a-HfO2 with an OH site density of 6.7 sites/nm², reaction O-[C4H12NSi]* + Hf(NO3)4 → O-Hf(NO3)3* + [C4H12NSi]NO3 at a full inhibitor layer of bis(dimethylamino)dimethylsilane (bound by SiMe2(NMe2)2 + H* → SiC4H12N* + C2H7N; 1.7 per nm²), 1.19 nm² surface unit cell, gas-phase pressure of 10 Pa
functional: transition-state theory on HSE06-D3(BJ)//r2SCAN+rVV10
remark: not checked against measurements; an unconfirmed saddle; one patch of a glass that a learned potential made; with estimated vibrations
log10 of the net rate per site in s⁻¹, ignoring competing reactions (150 °C): -23.1
log10 of the net rate per site in s⁻¹, ignoring competing reactions (250 °C): -19.4
log10 of the net rate per site in s⁻¹, ignoring competing reactions (350 °C): -16.9

clean W(110) surface, reaction HfCp(NMe2)3 → C11H22HfN3* + H* (by C-H scission; HfCp(NMe2)3 = (cyclopentadienyl)tris(dimethylamido)hafnium) at a full inhibitor layer of (dimethylamino)dimethyl(octyl)silane (bound by SiMe2(nOct)(NMe2) → SiC11H26N* + CH3*; 1.3 per nm²), 1.48 nm² surface unit cell, gas-phase pressure of 10 Pa
functional: transition-state theory on optB88-vdW//r2SCAN+rVV10
remark: not checked against measurements; an unconfirmed saddle; assumes that the H is carried off; with estimated vibrations
log10 of the net rate per site in s⁻¹, ignoring competing reactions (150 °C): -5.9
log10 of the net rate per site in s⁻¹, ignoring competing reactions (250 °C): -6.2
log10 of the net rate per site in s⁻¹, ignoring competing reactions (350 °C): -6.3

clean TiN (100) facet, reaction [C5H7O2]* + Mo(cht)(CO)3 → [C5H7O2]Mo(cht)(CO)2* + CO (Mo(cht)(CO)3 = tricarbonyl(cycloheptatriene)molybdenum) at a full inhibitor layer of acetylacetone (enol) (bound by Hacac → C5H7O2* + ½ H2; 3.4 per nm²), 1.78 nm² surface unit cell, gas-phase pressure of 10 Pa
functional: transition-state theory on rev-vdW-DF2//r2SCAN+rVV10
remark: not checked against measurements; from a constrained structure, not a true saddle; its electronic state is in doubt; the final products' energy is unknown; with estimated vibrations
log10 of the net rate per site in s⁻¹, ignoring competing reactions (150 °C): -62.2
log10 of the net rate per site in s⁻¹, ignoring competing reactions (250 °C): -51.0
log10 of the net rate per site in s⁻¹, ignoring competing reactions (350 °C): -43.3

amorphous SiO2 with 4.1 OH per nm², reaction O-H* + RuCpEt(CO)2 → O-Ru(C5H5)(CO)2* + C2H6 (RuCpEt(CO)2 = dicarbonyl(cyclopentadienyl)(ethyl)ruthenium) at a full inhibitor layer of bis(dimethylamino)dimethylsilane (bound by SiMe2(NMe2)2 + H* → SiC4H12N* + C2H7N; 2.1 per nm²), 1.45 nm² cell, gas at 10 Pa
functional: transition-state theory on HSE06-D3(BJ)//r2SCAN+rVV10
remark: not checked against measurements; a structure isn't fully relaxed; from a constrained structure, not a true saddle; one patch of a glass that a learned potential made; the final products' energy is unknown; the slab has a lower form; with estimated vibrations
log10 of the net rate per site in s⁻¹, ignoring competing reactions (150 °C): -37.9
log10 of the net rate per site in s⁻¹, ignoring competing reactions (250 °C): -30.9
log10 of the net rate per site in s⁻¹, ignoring competing reactions (350 °C): -26.1

clean Ru(0001) surface, reaction HfCl4 → HfCl3* + Cl* at a full inhibitor layer of 1,3-diisopropylimidazol-2-ylidene (bound by IiPr → C9H15N2* + ½ H2; 1.9 per nm²), 1.57 nm² surface unit cell, gas-phase pressure of 10 Pa
functional: transition-state theory on rev-vdW-DF2//r2SCAN+rVV10
remark: not checked against measurements; an unconfirmed saddle; the inhibitors move aside, over an unknown barrier; with estimated vibrations
log10 of the net rate per site in s⁻¹, ignoring competing reactions (150 °C): -14.2
log10 of the net rate per site in s⁻¹, ignoring competing reactions (250 °C): -11.6
log10 of the net rate per site in s⁻¹, ignoring competing reactions (350 °C): -10.3

clean Cu(111) surface, reaction SiH3(NSi2H6) → SiH2(NSi2H6)* + H* at a full inhibitor layer of butanethiol (bound by BuSH → C4H9S* + ½ H2; 6.1 per nm²), 1.48 nm² surface unit cell, gas-phase pressure of 10 Pa
functional: transition-state theory on r2SCAN+rVV10
remark: not checked against measurements; a surface atom is drawn up, over an unknown barrier; from a constrained structure, not a true saddle; the final products' energy is unknown; with estimated vibrations
log10 of the net rate per site in s⁻¹, ignoring competing reactions (150 °C): -35.9
log10 of the net rate per site in s⁻¹, ignoring competing reactions (250 °C): -29.5
log10 of the net rate per site in s⁻¹, ignoring competing reactions (350 °C): -25.0